Computed values

amorphous SiO2 with 4.1 OH per nm², MoOF4 adsorbed, 1.45 nm² cell by rev-vdW-DF2//r2SCAN+rVV10 (remark: not checked against measurements; one patch of a glass that a learned potential made; the slab has a lower form) → adsorption energy for molecular (undissociated) adsorption, negative if favourable -0.86 eV